First-principles data

Co2AlSi (No. 225) by HISS → computed E_g 0.00 eV
BaCoPtP2 (No. 119) by hybrid DFT (HSE06) → computed E_g 0.00 eV
Zr2SSe2Te (No. 8) by GAM → computed E_g 0.00 eV
NiFe5 (No. 10) by HISS → computed E_g 0.00 eV